Simulation summary

1. bare W(110) versus hydroxylated monoclinic ZrO2(-111), with 4.5 bridging OH per nm², initial uptake of tetrakis(dimethylamido)hafnium after the inhibitor trimethoxy(propyl)silane (100 Pa; a layer with a one-molecule gap in each cell wherever it stays), precursor at 10 Pa: transition-state theory on r2SCAN+rVV10 (no better than guessing on published processes) (remark: this method missed its lab check on sticking probabilities; first steps on ideal surfaces, not a film's selectivity; this approach missed its lab check on selectivity; uptake on ZrO2 may be too low) log10 of the uptake selectivity for W(110) over ZrO2 (ratio of rates) at 150 °C 0.0